1. monoclinic VNb₂Ta₃C₆ [C2/m, No. 12]: DFT (r2SCAN) lattice constant a 5.421 Å, lattice constant b 9.397 Å, lattice constant c 5.423 Å, density 10.86 g/cm³, mean distance to the nearest neighbour 2.192 Å, β of the conventional cell 109.5 °
2. Ag2TeS [Pc], neutral Ag vacancy (next to 3 Ag, 2 S and 1 Te), 32-atom cell, from the pure elements: DFT (r2SCAN) (remark: doubtful: it includes the strain energy of another functional's geometry) formation energy 0.24 eV